compound; space group; case; method; remark; result
L10 MnGa; P4/mmm; +3% uniaxial strain along [110]; DFT-PBEsol; not the ground state; strain averaged over the two transverse directions -1.252 %
Ti₂Se₃; R3̄m, #166; -1% uniaxial strain along [11-20]; rVV10; -; volume per atom 21.1 A^3/atom